monoclinic LaRuPbSi (space group P2$_1$/m); PBEsol; density of states N(E) averaged over approximately E$_F$ ± 0.2 eV: 0.430 states/eV per atom
cubic RhPdIn$_2$ (space group Fm$\bar{3}$m); LAK; density of states N(E) averaged over approximately E$_F$ ± 0.2 eV: 0.480 states/eV per atom; mean Fermi velocity ⟨v$_F$⟩: 7.242 10⁵ m/s
hexagonal Zr$_6$ZnBi$_2$ (space group P$\bar{6}$2m); PBEsol; density of states N(E) averaged over approximately E$_F$ ± 0.2 eV: 0.570 states/eV per atom
trigonal Ti$_2$ZrSe$_5$Te (space group P3m1), +3% biaxial strain in the (0001) plane; LDA (remark: doubtful: the average over energy may be far from the value at the Fermi level itself, and can even change the other way); density of states N(E) averaged over approximately E$_F$ ± 0.2 eV: 0.305 states/eV per atom
tetragonal W$_2$B (space group I4/mcm), -0.75% uniaxial strain along [001]; PBEsol; density of states N(E) averaged over approximately E$_F$ ± 0.2 eV: 0.583 states/eV per atom; strain energy E$_s$: 0.875 meV atom⁻¹; longitudinal stress in uniaxial tension (+) or compression (−): -3.094 GPa
MoRu2Ni (space group P4/mmm); HSE06; density of states N(E) averaged over approximately E$_F$ ± 0.2 eV: 0.388 states/eV per atom; mean Fermi velocity ⟨v$_F$⟩: 7.273 10⁵ m/s
tetragonal MnNiAl$_2$ (space group P4/mmm); LDA+SOC; density of states N(E) averaged over approximately E$_F$ ± 0.2 eV: 0.491 states/eV per atom; highest spin moment of any atom: 2.134 μ_B; largest magnitude of the atomic orbital moment μ$_L$: 0.027 μ_B
trigonal Zr$_3$TaSn$_2$ (space group P$\bar{3}$m1); PBEsol; density of states N(E) averaged over approximately E$_F$ ± 0.2 eV: 0.631 states/eV per atom; polycrystalline shear modulus in the Voigt-Reuss-Hill approximation: 39.69 GPa; VRH-averaged elastic modulus E: 108.0 GPa; C$_{11}$: 196.8 GPa; C$_{12}$: 111.3 GPa; C$_{13}$: 81.12 GPa
YMnCuSb2 (space group I-4m2); vdW-DF (remark: not the ground state); density of states N(E) averaged over approximately E$_F$ ± 0.2 eV: 0.727 states/eV per atom; degree of spin polarisation around E$_F$: -49.68 %; highest spin moment of any atom: 3.470 μ_B
tetragonal BaMgNi$_5$P$_2$ (space group P4/mmm), +0.5% uniaxial strain along [110]; mBEEF; density of states N(E) averaged over approximately E$_F$ ± 0.2 eV: 0.627 states/eV per atom
orthorhombic PtSn$_4$ (space group Ccce), +1% uniaxial strain along [100], other dimensions held; HSE12; density of states N(E) averaged over approximately E$_F$ ± 0.2 eV: 0.213 states/eV per atom; strain energy E$_s$: 1.144 meV atom⁻¹; longitudinal stress in uniaxial tension (+) or compression (−): 1.581 GPa
tetragonal HfPt$_2$Ni (space group I4/mmm); GAM; density of states N(E) averaged over approximately E$_F$ ± 0.2 eV: 0.628 states/eV per atom; mean Fermi velocity ⟨v$_F$⟩: 3.224 10⁵ m/s; polycrystalline shear modulus in the Voigt-Reuss-Hill approximation: 92.17 GPa; VRH-averaged elastic modulus E: 237.1 GPa; C$_{11}$: 245.3 GPa; C$_{12}$: 148.0 GPa
trigonal SrPb$_2$As$_2$ (space group P$\bar{3}$m1), on the lattice of SrCa2As2; LDA; density of states N(E) averaged over approximately E$_F$ ± 0.2 eV: 0.368 states/eV per atom
tetragonal Mn$_3$CoGa$_4$ (space group P4/mmm); AM05; density of states N(E) averaged over approximately E$_F$ ± 0.2 eV: 0.451 states/eV per atom; degree of spin polarisation around E$_F$: -24.18 %; highest spin moment of any atom: 2.442 μ_B
orthorhombic NiPt$_3$Te$_4$ (space group Fmmm); OFR2; density of states N(E) averaged over approximately E$_F$ ± 0.2 eV: 0.189 states/eV per atom
cubic TiH$_2$; LDA; density of states N(E) averaged over approximately E$_F$ ± 0.2 eV: 0.555 states/eV per atom; mean Fermi velocity ⟨v$_F$⟩: 1.974 10⁵ m/s
triclinic ZnSnGePAs (space group P1), -1% biaxial strain in the (001) plane; revTPSS; density of states N(E) averaged over approximately E$_F$ ± 0.2 eV: 0.046 states/eV per atom
D023 Pd$_3$In, -1.5% biaxial strain in the (110) plane; PBEsol; density of states N(E) averaged over approximately E$_F$ ± 0.2 eV: 0.484 states/eV per atom; strain energy E$_s$: 5.107 meV atom⁻¹; average in-plane stress (σ$_{xx}$ + σ$_{yy}$)/2 (tensile > 0): -3.460 GPa
YZnAl (space group P63/mmc); LDA (remark: doubtful: the average over energy may be far from the value at the Fermi level itself, and can even change the other way); density of states N(E) averaged over approximately E$_F$ ± 0.2 eV: 0.602 states/eV per atom
hexagonal CoCuSn$_3$ (space group P6$_3$mc); PBEsol; density of states N(E) averaged over approximately E$_F$ ± 0.2 eV: 0.403 states/eV per atom
monoclinic WTiS$_4$ (space group Cm); r²SCAN+D3(BJ); density of states N(E) averaged over approximately E$_F$ ± 0.2 eV: 0.458 states/eV per atom
AgPSe2 (space group R-3m); WC; density of states N(E) averaged over approximately E$_F$ ± 0.2 eV: 0.200 states/eV per atom; mean Fermi velocity ⟨v$_F$⟩: 4.896 10⁵ m/s
VNi (space group P4/mmm); r²SCAN+SOC; density of states N(E) averaged over approximately E$_F$ ± 0.2 eV: 0.878 states/eV per atom
LuRuZn4 (space group F-43m); HSE06 (remark: doubtful: the average over energy may be far from the value at the Fermi level itself, and can even change the other way); density of states N(E) averaged over approximately E$_F$ ± 0.2 eV: 0.369 states/eV per atom